At the PET-OMat-S (machine-learned potential) level, tetragonal Al1 Ga1 Ni12 Ti2 (I4/mmm) shows a transverse speed of sound in a polycrystal of 3.340 km/s and an elastic Debye temperature of 491.9 K.
At the r²SCAN level, monoclinic Au1 Sr2 Zn5 (P2_1/m) shows a lattice constant a of 4.471 Å, a lattice constant b of 9.200 Å and a lattice constant c of 8.660 Å.
According to GGA-PBEsol, tetragonal Au12 Cu3 Zn1 (P4/mmm) has a formation energy of -0.1 eV/atom.
According to HSE12, BaHOCl (Pnma) has a theoretical smallest direct gap of 7.108 eV.
According to rSCAN, the tetragonal Al2 Os1(001) surface (I4/mmm) (slab thickness = 4.1 Å) (remark: doubtful) has a work function of 3.6 eV.
According to GGA-PBEsol, the tetragonal Al1 Na1 Se2(100) surface (I4/mcm) (slab thickness = 7.5 Å) has an ionization potential of 6.2 eV.
At the r²SCAN level, tetragonal Mo2 Ta1 V1 W4 (P-4m2) shows a volume of 16 Å³/atom.
At the HISS level, the trigonal F6 K1 Li1 Rh1(11-20) surface (P312) (slab thickness = 7.8 Å) shows a largest spin moment on one atom of 0.722 μB.